First-principles data

Task: estimate the PET-OMat-S (machine-learned potential) result for monoclinic Rb2KInI4 (P2/m, no. 10).
Answer: shear modulus (Hill average) 4.85 GPa, Young's modulus (Hill average) 12.56 GPa, highest zone-centre vibration of the computed cell 98.56 cm⁻¹, Poisson's ratio (Hill average) 0.294, longitudinal speed of sound in a polycrystal 2.167 km/s and transverse speed of sound in a polycrystal 1.171 km/s